First-principles data

zinc-blende Si0.5Ge0.5, native Ge interstitial, an ordered alloy, charge +1, spin 1/2, about Cs symmetry, nucleus: Ge with 3 Si at 2.39 to 2.42 Å and 1 Ge at 2.48 Å, 3.19 Å from the atom with the most spin | DD-PBE0 on HSE06 geometries (remark: this charge is never the stable one) | Voronoi spin population of the atom: 0.029 electrons
gas-phase ion-pair formation e⁻ + SeMe → Se⁻ + CH3⁺ + e⁻ | CCSD(T)//ωB97X-D3(BJ) (remark: not checked against measurements) | 0 K thermochemical limit for the reaction: 10.46 eV
substrate-free ZrO2 film with a thickness of 2 cation layers, cut parallel to the (001) plane of the polar Pca21 crystal, bare surfaces, in-plane lattice vectors optimized, as-cleaved areas, polar c-axis, faces assigned from the as-cleaved polarization | r²SCAN+rVV10 (remark: not checked against measurements; the film left that phase as it relaxed, and what it became depends on the search) | effective coordination number in cation layer 1, counted from the positively polarized surface: 4.9 | effective coordination number in cation layer 2, counted from the positively polarized surface: 4.9
amorphous SiOCN network in which 11% of the atoms are hydrogen (simulation cell Si40O40N18C10H14), reaction Si-N + HF → Si-F + H-N of one molecule with one Si-N bond, at one 1.75 Å bond picked for a low product, with the attacked Si bonded to 2 O and 2 N, and the leaving N to 3 Si at angles of 125° and 126° to the bond, at the transition state | r²SCAN+rVV10 (remark: the glass is a bond-switching model) | magnitude of the imaginary frequency with all other glass atoms fixed: 226 cm⁻¹ | Si–N distance (attacked atom to leaving atom): 1.89 Å | d(Si–F) between the attacked atom and the F from the molecule: 2.16 Å | F(molecule)–H(transferred) distance: 1.37 Å | distance between the leaving-group nitrogen and the transferring hydrogen: 1.13 Å